Simulation summary

When the reaction Ru(Me-amd)2(CO)2* → Ru(Me-amd)2(CO)* + CO* on Ru(0001) precovered with 1.9 Me-amd per nm² (1.59 nm² cell, Me-amd: N,N'-dimethylacetamidinate) is calculated with harmonic transition-state theory on rev-vdW-DF2 (remark: this method missed its lab check on clean surfaces' barriers; no saddle, as the path falls straight to the products; may be too fast, as any rise to the separated fragments isn't counted), the 200 °C forward rate constant, log10(k/s⁻¹) is 12.3, the 300 °C forward rate constant, log10(k/s⁻¹) is 12.4, the 400 °C forward rate constant, log10(k/s⁻¹) is 12.5 and the log10 of the reactive sticking probability at 300 °C, assuming no blocking by the layer is 0.0.
When O₂* → 2 O* on Cl-precovered Rh(211) (5.6 Cl/nm²) (simulation cell of 1.07 nm² in the surface plane) is calculated with harmonic transition-state theory on optB88-vdW//rev-vdW-DF2 (remark: the same calculation in rev-vdW-DF2 missed its lab check on clean surfaces' barriers; an adsorbed state may be short-lived; the saddle is mainly another motion than the bond's breaking), the 200 °C forward rate constant, log10(k/s⁻¹) is 11.1, the 300 °C forward rate constant, log10(k/s⁻¹) is 11.4 and the 400 °C forward rate constant, log10(k/s⁻¹) is 11.6.
We ran harmonic transition-state theory on RPBE//rev-vdW-DF2 on the reaction Ir(EtCp)(cod)* → Ir(cod)* + (EtCp)* on Ir(211) precovered with 7.7 NH per nm² (1.82 nm² cell, cod: 1,5-cyclooctadiene) (remark: an adsorbed state may be short-lived; the saddle has no imaginary mode on a rigid slab; DFT didn't follow the whole path; may be too fast, as any rise to the separated fragments isn't counted; the reactant is unbound in this method, so this means little) and found that its 200 °C forward rate constant, log10(k/s⁻¹) is -6.4, its 300 °C forward rate constant, log10(k/s⁻¹) is -3.0 and its 400 °C forward rate constant, log10(k/s⁻¹) is -0.6.
We ran harmonic transition-state theory on optB88-vdW//rev-vdW-DF2 on CH₃CHCH₂* → CH₃CHCH* + H*, Al/Cu-terminated θ-CuAl₂(101) (remark: the same calculation in rev-vdW-DF2 missed its lab check on barriers) and found that its 200 °C forward rate constant, log10(k/s⁻¹) is 2.6, its 300 °C forward rate constant, log10(k/s⁻¹) is 4.4, its 400 °C forward rate constant, log10(k/s⁻¹) is 5.7, its log10 k_b (s⁻¹ per site, unit coverages) at 300 °C is 1.9 and its log10 γ at 300 °C, γ = reaction probability per gas-surface collision is -9.0.
When the reaction Zr(CH3O)(MeCp)(CH3)* → Zr(CH3O)(CH3)* + (MeCp)* on Al-terminated D023-ZrAl3(110) is calculated with harmonic transition-state theory on optB88-vdW//rev-vdW-DF2 (remark: the same calculation in rev-vdW-DF2 missed its lab check on barriers; the barrier may be too low, as DFT didn't follow the whole path; a much lower path may exist), the 200 °C forward rate constant, log10(k/s⁻¹) is -1.5, the 300 °C forward rate constant, log10(k/s⁻¹) is 1.1, the 400 °C forward rate constant, log10(k/s⁻¹) is 2.9 and the log10 k_b (s⁻¹ per site, unit coverages) at 300 °C is 6.1.
When Al(CH₃CH(CH₂)CH₃)2(EtCp)* → Al(CH₃CH(CH₂)CH₃)2* + EtCp* on the Al-terminated (100) surface of RuAl is calculated with harmonic transition-state theory on RPBE//rev-vdW-DF2 (remark: an adsorbate's ring lies on the surface, and has nearly left its metal; no saddle, and the path may rise further), the 200 °C forward rate constant, log10(k/s⁻¹) is 11.4, the 300 °C forward rate constant, log10(k/s⁻¹) is 11.5 and the 400 °C forward rate constant, log10(k/s⁻¹) is 11.6.
We ran harmonic transition-state theory on rev-vdW-DF2 on the surface reaction CH₃CH(CH₃)OH_ads → CH₃CH(CH₃)O_ads + H_ads on Mo(110) with 1.7 × 10¹⁴ cm⁻² of preadsorbed C₆H₆ (simulation cell of 1.75 nm² in the surface plane) (remark: this method missed its lab check on clean surfaces' barriers; may be too fast, as any rise to the separated fragments isn't counted) and found that its 200 °C forward rate constant, log10(k/s⁻¹) is 12.7, its 300 °C forward rate constant, log10(k/s⁻¹) is 12.8 and its 400 °C forward rate constant, log10(k/s⁻¹) is 12.8.
We ran harmonic transition-state theory on optB88-vdW//rev-vdW-DF2 on the bond-breaking step that turns adsorbed CH₃N(CH₂)CHCH into adsorbed CH₃N(CH)CHCH plus hydrogen adatom on Co/Si-terminated CoSi₂(110) (remark: the same calculation in rev-vdW-DF2 missed its lab check on barriers) and found that its 200 °C forward rate constant, log10(k/s⁻¹) is 8.7, its 300 °C forward rate constant, log10(k/s⁻¹) is 9.7, its 400 °C forward rate constant, log10(k/s⁻¹) is 10.4 and its log10 k_b (s⁻¹ per site, unit coverages) at 300 °C is 8.7.
We ran harmonic transition-state theory on optB88-vdW//rev-vdW-DF2 on the reaction Ni(acac)2* → Ni(CH3C(O)CHC(CH2)O)(acac)* + H* on Ni/Si-terminated NiSi(111) precovered with 7.8 Ni per nm² (1.54 nm² cell, acac: acetylacetonate) (remark: the same calculation in rev-vdW-DF2 missed its lab check on clean surfaces' barriers; may be too fast, as any rise to the separated fragments isn't counted) and found that its 200 °C forward rate constant, log10(k/s⁻¹) is 2.5, its 300 °C forward rate constant, log10(k/s⁻¹) is 4.3, its 400 °C forward rate constant, log10(k/s⁻¹) is 5.5 and its log10 γ at 300 °C, γ = reaction probability per gas-surface collision is 0.0.
When the elementary step CH₃C(O)O* + O* → CH₂C(O)O* + OH* on Pt(111) is calculated with harmonic transition-state theory on r2SCAN+rVV10//rev-vdW-DF2 (remark: the same calculation in rev-vdW-DF2 missed its lab check on barriers), the log10 of the forward rate constant in s⁻¹ at 200 °C, per site at unit coverages is -6.6, the log10 of the forward rate constant in s⁻¹ at 300 °C, per site at unit coverages is -3.3, the log10 of the forward rate constant in s⁻¹ at 400 °C, per site at unit coverages is -1.0 and the log10 k_b (s⁻¹ per site, unit coverages) at 300 °C is 2.2.
We ran harmonic transition-state theory on RPBE//rev-vdW-DF2 on the reaction CCHCHCHC* → CCHCHCC* + H* on Al/Co-terminated CoAl(110) precovered with 13.2 Al per nm² (0.91 nm² cell) (remark: the surface itself rearranges) and found that its 200 °C forward rate constant, log10(k/s⁻¹) is -1.8, its 300 °C forward rate constant, log10(k/s⁻¹) is 0.9, its 400 °C forward rate constant, log10(k/s⁻¹) is 2.7 and its log10 k_b (s⁻¹ per site, unit coverages) at 300 °C is 3.1.
When the reaction HfBr* + H* → Hf* + HBr* on Hf/N-terminated HfN(100) is calculated with harmonic transition-state theory on rev-vdW-DF2 (remark: this method missed its lab check on barriers; freeing the products takes more than this barrier; probably too high; only an estimate, as no saddle converged; a reactant or product has no intact minimum), the log10 of the forward rate constant in s⁻¹ at 200 °C, per site at unit coverages is -19.6, the log10 of the forward rate constant in s⁻¹ at 300 °C, per site at unit coverages is -13.6 and the log10 of the forward rate constant in s⁻¹ at 400 °C, per site at unit coverages is -9.4.